Calculated properties

compound; system; theory; remark; result
Ga-Zn-O in the amorphous phase (Ga:Zn at. ratio 1:5); "O atom (bonded to 1 Ga and 2 Zn; 2.64 Å from the defect) at interstitial H (charge -1; as a hydroxyl; nearest metals Zn at 2.3 Å, Zn at 2.5 Å, Zn at 2.8 Å, Zn at 3.0 Å and Zn at 3.4 Å)"; HSE06 on r2SCAN geometries; "such values missed their lab check; a learned potential made the glass; metals trap two of the electrons, and in HSE06 such forms are almost never as stable as charge +1; includes a lasting rearrangement of the glass"; ¹⁷O QCC (C_Q) 4.06 MHz
splitting of CH₂NCH* into CH₂* and HCN* on the Ni₂Al₃(101̄1) surface with aluminum as the outermost layer; -; harmonic transition-state theory on RPBE//rev-vdW-DF2; -; "log10 of the forward rate constant in s⁻¹ at 200 °C 1.8; log10 of the forward rate constant in s⁻¹ at 300 °C 3.8; log10 of the forward rate constant in s⁻¹ at 400 °C 5.2; common logarithm of the rate constant of the back reaction in s⁻¹ per site, at 300 °C and unit coverages -3.5"
S on Si's site near the interface of SiO2 on Si0.75Ge0.25(001) strained to Si; 3.9 angstroms inside the Si₀.₇₅Ge₀.₂₅ from interface 1; TASK; "one site in one model; one charge is only metastable; the same calculation in HSE06 missed its lab check"; (+2/+1) charge transition level above the VBM of Si₀.₇₅Ge₀.₂₅ -0.42 eV
AlN(0001) with 2.0 × 10¹⁴ HF/cm² adsorbed on an initial termination of 75% Al–OH and 25% Al–H₂O; lateral cell area of 1.00 nm²; r2SCAN+rVV10; "a rebuilt layer, which a real surface needn't reach; the polar slab has an unscreened field; the starting surface has a lower form"; "pre-modification mean Bader charge, lifted surface Al bonded to 1 added F 2.52 e; mean Bader charge after the modification, lifted surface Al bonded to 1 F of the added atoms 2.61 e"